Computed values

According to HSE06, Si(111) terminated with 2/3 CH3 and 1/3 Br under −2% strain has a surface electron affinity of 3.85 eV.
At the r2SCAN level, H/Br-terminated Si(111) (H:Br = 2:1, ε = −1%) shows a surface electron affinity of 4.52 eV.